Calculations on anatase TiO2 with 2 Sc for Ti and 1 O vacancy in 16 formula units (lowest arrangement found, stress-free, space group Pm, the ideal anatase cell's axes a ≤ b) with PBEsol (remark: the same calculation in r2SCAN+rVV10 missed its lab check) yield a frequency of the a-polarised soft phonon of 243 cm-1, a frequency of the soft mode polarized along b of 77 cm-1, a soft-mode frequency along the c axis of 308 cm-1, a fraction of the a-axis ionic permittivity due to the soft mode of 0.14, a ratio of the soft-mode dielectric strength to the ionic permittivity along b of 0.26 and a soft-mode dielectric strength normalised to the sum over all polar phonons (E ∥ c) of 0.21.
With LDA, we obtain for TiO2 in the rutile structure with Hf occupying 1 of the Ti sites in 8 formula units (stress-free, space group C2/m, the ideal rutile cell's axes a ≤ b) (remark: the same calculation in r2SCAN+rVV10 missed its lab check; undoped rutile TiO2 comes out much too soft) a frequency of the a-polarised soft phonon of 49 cm-1, a frequency of the soft mode polarized along b of 49 cm-1, a soft-mode frequency along the c axis of 84 cm-1, a fraction of the a-axis ionic permittivity due to the soft mode of 0.35, a ratio of the soft-mode dielectric strength to the ionic permittivity along b of 0.35 and a soft-mode dielectric strength normalised to the sum over all polar phonons (E ∥ c) of 0.46.